Calculated properties

We ran DFT (PBEsol) on In2AlPAs2 in P-3m1 and found that its electronic DOS in a window of about ±0.2 eV centered on the Fermi energy is 0.482 states/eV per atom.
When Zn2InSb2 in I4/mmm is calculated with DFT (r2SCAN), the electronic DOS in a window of about ±0.2 eV centered on the Fermi energy is 0.304 states/eV per atom and the ΔE (vs. P-3m1 phase) is 72.77 meV per atom.
We ran GFN1-xTB (tight binding) on Ti2Se3 in R-3m (+2% uniaxial strain along [11-20], other dimensions held) and found that its electronic DOS in a window of about ±0.2 eV centered on the Fermi energy is 4.774 states/eV per atom, its E_strained − E_unstrained is 2.684 meV per atom and its uniaxial stress (tension positive) is 1.964 GPa.
When BaCaSnBiO6 in F-43m (on the lattice of BaSrSnBiO6) is calculated with DFT (LDA), the electronic DOS in a window of about ±0.2 eV centered on the Fermi energy is 0.108 states/eV per atom.
We ran DFT (LDA) on In4N2PAs in P3m1 and found that its electronic DOS in a window of about ±0.2 eV centered on the Fermi energy is 0.148 states/eV per atom.
When Ta2Re7 in P-3m1 is calculated with DFT (r2SCAN), the electronic DOS in a window of about ±0.2 eV centered on the Fermi energy is 0.696 states/eV per atom.
When Nb3Al4 in I4/mmm is calculated with MS0, the electronic DOS in a window of about ±0.2 eV centered on the Fermi energy is 0.665 states/eV per atom.
When RuIrCo6 in Pmm2 is calculated with DFT (r2SCAN), the electronic DOS in a window of about ±0.2 eV centered on the Fermi energy is 0.954 states/eV per atom, the spin polarization near E_F is -27.26 % and the maximum site-projected spin moment is 1.859 μB.
When LaScPtCoZn4 in Amm2 is calculated with DFT (PBEsol), the electronic DOS in a window of about ±0.2 eV centered on the Fermi energy is 0.607 states/eV per atom.
We ran DFT (r2SCAN) on Mo4GaGeC2 in P-6m2 and found that its electronic DOS in a window of about ±0.2 eV centered on the Fermi energy is 0.503 states/eV per atom.
We ran hybrid DFT (HSE06) on Ti2Co3NiSiGe3 in P1 (uniaxially strained by -1% along [100]) and found that its electronic DOS in a window of about ±0.2 eV centered on the Fermi energy is 0.400 states/eV per atom, its E_strained − E_unstrained is 1.066 meV per atom and its uniaxial stress (tension positive) is -2.734 GPa.
We ran vdW-DF2 on Rb2Al2PbSn in P4mm (+6.75% shear strain between [110] and [001]) (remark: doubtful) and found that its electronic DOS in a window of about ±0.2 eV centered on the Fermi energy is 0.191 states/eV per atom.
We ran hybrid DFT (HSE06) on Co2Pt2Cu3 in C2/m (+1.5% biaxial strain in (001), no Poisson relaxation) and found that its electronic DOS in a window of about ±0.2 eV centered on the Fermi energy is 0.299 states/eV per atom, its spin polarization near E_F is -23.92 % and its maximum site-projected spin moment is 2.372 μB.
When Mo5Cr3 in P4/mmm is calculated with DFT (r2SCAN), the electronic DOS in a window of about ±0.2 eV centered on the Fermi energy is 0.633 states/eV per atom.
We ran rSCAN on KCd2Hg2Sb3 in R-3m and found that its electronic DOS in a window of about ±0.2 eV centered on the Fermi energy is 0.042 states/eV per atom.
We ran DFT (r2SCAN) on Nb5Mo in P4/mmm (+5.4% shear deformation between [001] and [110]) and found that its electronic DOS in a window of about ±0.2 eV centered on the Fermi energy is 1.135 states/eV per atom, its E_strained − E_unstrained is 3.554 meV per atom and its τ_shear is 1.430 GPa.
We ran OFR2 on NiAg2CuIn2 in P3m1 (biaxial ε_∥ = -3%, (0001) plane) and found that its electronic DOS in a window of about ±0.2 eV centered on the Fermi energy is 0.298 states/eV per atom.
We ran DFT (LDA) on W2Ru7Pt in P3m1 and found that its electronic DOS in a window of about ±0.2 eV centered on the Fermi energy is 0.861 states/eV per atom.
When PtNi2CuGa4 in P4mm is calculated with DFT (PBEsol), the electronic DOS in a window of about ±0.2 eV centered on the Fermi energy is 0.366 states/eV per atom.
When Au2AsSe in R-3m (with the lattice vectors of Au2SbSe) is calculated with DFT (r2SCAN), the electronic DOS in a window of about ±0.2 eV centered on the Fermi energy is 0.470 states/eV per atom and the avg. Fermi velocity v_F is 7.672 10⁵ m/s.
When CsLaGe2O6 in P4/mmm (with the lattice vectors of CsLaSn2O6) is calculated with DFT (r2SCAN), the electronic DOS in a window of about ±0.2 eV centered on the Fermi energy is 0.205 states/eV per atom.
We ran HSE12 on Re3Ir in Pm-3m (+2% biaxial strain in (001), no Poisson relaxation) and found that its electronic DOS in a window of about ±0.2 eV centered on the Fermi energy is 0.453 states/eV per atom and its avg. Fermi velocity v_F is 8.649 10⁵ m/s.
We ran revTPSS on Ti4CoRh in P4/mmm and found that its electronic DOS in a window of about ±0.2 eV centered on the Fermi energy is 0.682 states/eV per atom.
When Co4MgIn3 in P4/mmm is calculated with DFT (PBEsol), the electronic DOS in a window of about ±0.2 eV centered on the Fermi energy is 0.576 states/eV per atom, the arithmetic mean of the Voigt and Reuss shear moduli is 72.17 GPa, the isotropic Young's modulus in the Voigt–Reuss–Hill (VRH) scheme is 184.6 GPa, the second-order elastic constant C11 is 199.0 GPa, the second-order elastic constant C12 is 114.7 GPa and the second-order elastic constant C13 is 104.8 GPa.